Relaxed structures from a DFT study of MoO2Cl2 adsorbed on bare TiC(100)

They can include metastable forms and reference structures, such as a clean host or a free molecule. Learned potentials proposed many of the starting structures, and made any amorphous part.

A slab (C52Cl2MoO2Ti52), relaxed in rev-vdW-DF2 with the first 52 atoms held:
109
Lattice="11.0101 0 0 0 11.0101 0 0 0 27.986" pbc="T T F"
C 0 0 4.998
Ti 2.117 0.424 4.998
C 4.235 0.847 4.998
Ti 6.352 1.27 4.998
C 8.469 1.694 4.998
Ti 10.587 2.117 4.998
C 1.694 2.541 4.998
Ti 3.811 2.965 4.998
C 5.928 3.387 4.998
Ti 8.046 3.811 4.998
C 10.163 4.235 4.998
Ti 1.27 4.658 4.998
C 3.387 5.082 4.998
Ti 5.505 5.505 4.998
C 7.622 5.928 4.998
Ti 9.74 6.352 4.998
C 0.847 6.776 4.998
Ti 2.965 7.199 4.998
C 5.082 7.622 4.998
Ti 7.199 8.046 4.998
C 9.316 8.469 4.998
Ti 0.424 8.893 4.998
C 2.541 9.316 4.998
Ti 4.658 9.74 4.998
C 6.776 10.163 4.998
Ti 8.893 10.587 4.998
Ti 0 0 7.156
C 2.117 0.424 7.156
Ti 4.235 0.847 7.156
C 6.352 1.27 7.156
Ti 8.469 1.694 7.156
C 10.587 2.117 7.156
Ti 1.694 2.541 7.156
C 3.811 2.965 7.156
Ti 5.928 3.387 7.156
C 8.046 3.811 7.156
Ti 10.163 4.235 7.156
C 1.27 4.658 7.156
Ti 3.387 5.082 7.156
C 5.505 5.505 7.156
Ti 7.622 5.928 7.156
C 9.74 6.352 7.156
Ti 0.847 6.776 7.156
C 2.965 7.199 7.156
Ti 5.082 7.622 7.156
C 7.199 8.046 7.156
Ti 9.316 8.469 7.156
C 0.424 8.893 7.156
Ti 2.541 9.316 7.156
C 4.658 9.74 7.156
Ti 6.776 10.163 7.156
C 8.893 10.587 7.156
C 11.008 0.003 9.306
Ti 2.118 0.427 9.279
C 4.234 0.847 9.303
Ti 6.351 1.268 9.28
C 8.47 1.691 9.305
Ti 10.587 2.119 9.284
C 1.696 2.537 9.303
Ti 3.814 2.963 9.279
C 5.927 3.386 9.304
Ti 8.054 3.82 9.309
C 10.163 4.24 9.334
Ti 1.261 4.669 9.314
C 3.392 5.083 9.305
Ti 5.508 5.505 9.284
C 7.628 5.931 9.334
Ti 9.743 6.357 9.323
C 0.839 6.773 9.33
Ti 2.962 7.199 9.287
C 5.078 7.622 9.304
Ti 7.212 8.04 9.314
C 9.318 8.461 9.33
Ti 0.412 8.877 9.322
C 2.543 9.316 9.305
Ti 4.654 9.741 9.28
C 6.775 10.166 9.304
Ti 8.892 10.583 9.287
Ti 0.012 0.01 11.382
Ti 4.233 0.847 11.382
Ti 8.456 1.684 11.381
Ti 1.711 2.535 11.381
Ti 5.922 3.371 11.381
Ti 3.401 5.067 11.38
Ti 5.073 7.635 11.38
Ti 2.547 9.333 11.383
Ti 6.755 10.172 11.382
C 2.128 0.43 11.488
C 6.345 1.273 11.486
C 10.594 2.099 11.484
C 3.816 2.957 11.486
C 8.018 3.779 11.467
Ti 10.177 4.138 11.488
C 1.32 4.62 11.464
C 5.487 5.496 11.483
Ti 7.528 5.904 11.488
Ti 0.954 6.784 11.539
C 2.996 7.207 11.493
C 7.15 8.086 11.463
Ti 9.283 8.571 11.539
C 0.47 8.953 11.468
C 4.657 9.751 11.486
C 8.882 10.619 11.493
C 9.73 6.338 11.559
Mo 9.881 6.561 13.447
O 0.658 6.744 13.539
O 9.376 8.286 13.537
Cl 10.207 4.18 14.04
Cl 7.549 5.973 14.037

A slab (C52Cl2MoO2Ti52), relaxed in vdW-DF2 with the first 52 atoms held:
109
Lattice="11.2415 0 0 0 11.2415 0 0 0 28.574" pbc="T T F"
C 0 0 5.103
Ti 2.161 0.433 5.103
C 4.324 0.864 5.103
Ti 6.485 1.297 5.103
C 8.647 1.73 5.103
Ti 10.809 2.161 5.103
C 1.73 2.594 5.103
Ti 3.891 3.027 5.103
C 6.053 3.459 5.103
Ti 8.215 3.891 5.103
C 10.376 4.324 5.103
Ti 1.297 4.755 5.103
C 3.459 5.188 5.103
Ti 5.621 5.621 5.103
C 7.782 6.053 5.103
Ti 9.945 6.485 5.103
C 0.864 6.918 5.103
Ti 3.027 7.351 5.103
C 5.188 7.782 5.103
Ti 7.351 8.215 5.103
C 9.512 8.647 5.103
Ti 0.433 9.079 5.103
C 2.594 9.512 5.103
Ti 4.755 9.945 5.103
C 6.918 10.376 5.103
Ti 9.079 10.809 5.103
Ti 0 0 7.307
C 2.161 0.433 7.307
Ti 4.324 0.864 7.307
C 6.485 1.297 7.307
Ti 8.647 1.73 7.307
C 10.809 2.161 7.307
Ti 1.73 2.594 7.307
C 3.891 3.027 7.307
Ti 6.053 3.459 7.307
C 8.215 3.891 7.307
Ti 10.376 4.324 7.307
C 1.297 4.755 7.307
Ti 3.459 5.188 7.307
C 5.621 5.621 7.307
Ti 7.782 6.053 7.307
C 9.945 6.485 7.307
Ti 0.864 6.918 7.307
C 3.027 7.351 7.307
Ti 5.188 7.782 7.307
C 7.351 8.215 7.307
Ti 9.512 8.647 7.307
C 0.433 9.079 7.307
Ti 2.594 9.512 7.307
C 4.755 9.945 7.307
Ti 6.918 10.376 7.307
C 9.079 10.809 7.307
C 11.237 0.006 9.504
Ti 2.163 0.437 9.467
C 4.323 0.865 9.495
Ti 6.485 1.294 9.468
C 8.648 1.724 9.501
Ti 10.81 2.163 9.476
C 1.733 2.589 9.498
Ti 3.896 3.025 9.466
C 6.051 3.457 9.498
Ti 8.227 3.907 9.514
C 10.377 4.332 9.541
Ti 1.281 4.774 9.522
C 3.466 5.192 9.502
Ti 5.624 5.622 9.475
C 7.791 6.056 9.541
Ti 9.95 6.492 9.527
C 0.852 6.915 9.533
Ti 3.024 7.351 9.478
C 5.181 7.782 9.5
Ti 7.372 8.205 9.523
C 9.515 8.635 9.533
Ti 0.415 9.055 9.535
C 2.598 9.512 9.5
Ti 4.751 9.946 9.468
C 6.918 10.382 9.499
Ti 9.079 10.805 9.477
Ti 0.022 0.015 11.611
Ti 4.321 0.865 11.609
Ti 8.624 1.712 11.609
Ti 1.76 2.589 11.608
Ti 6.045 3.429 11.607
Ti 3.481 5.164 11.609
Ti 5.175 7.806 11.609
Ti 2.601 9.542 11.611
Ti 6.883 10.388 11.609
C 2.177 0.444 11.712
C 6.478 1.3 11.709
C 10.818 2.147 11.711
C 3.901 3.019 11.709
C 8.183 3.852 11.693
Ti 10.397 4.186 11.749
C 1.363 4.714 11.688
C 5.606 5.611 11.711
Ti 7.649 6.015 11.749
C 3.06 7.359 11.726
C 7.292 8.266 11.687
C 0.489 9.157 11.69
C 4.754 9.96 11.709
C 9.066 10.843 11.726
Ti 1.019 6.93 11.818
Ti 9.461 8.793 11.817
C 9.93 6.464 11.859
Mo 10.095 6.709 13.74
O 0.677 6.899 13.817
O 9.576 8.468 13.816
Cl 10.441 4.266 14.358
Cl 7.701 6.102 14.356
